Calculated properties

La1 Nb2 O8 Sc1 in #5 was studied in LDA, where its mean bond length between the Sc site and its 8 nearest neighbours equals 2.253 Å.